DFT results

AlN, Al-site Mg next to Al-site B, charge 0, spin 1/2, about Cs symmetry, nucleus: B with 3 N at 1.47 to 1.54 Å, part of the defect, 2.77 Å from the atom with the most spin by r²SCAN on HSE06 geometries → quadrupole coupling eQVzz/h of ¹¹B 3.57 MHz, net spin on the atom (in its Voronoi cell) -0.002 electrons